Calculated properties

Within HSE06+D3, AgBS$_2$ (space group C2/c) is found to have an a of 7.508 angstrom, a b lattice parameter of 9.115 angstrom, a c-axis length of 5.182 angstrom, a crystal density of 3.850 g/cm3, an average nearest-neighbor distance of 2.037 angstrom and a cell angle beta (conventional cell) of 117.2 °. V$_3$Cu$_2$ (space group I4/mmm) (at 9 GPa) was studied in r2SCAN+D3(BJ), where its volume per atom equals 11.8 Å³/atom. Within PBEsol+D3, Ca4O3F2 (space group C2/m) is found to have a volume per atom of 14.8 Å³/atom. In$_5$P$_2$As$_3$ (space group I-4m2) was studied in PET-OMAD-S (machine-learned potential) (remark: without LO-TO splitting), where its highest-frequency Γ mode without LO–TO splitting equals 310 cm^-1.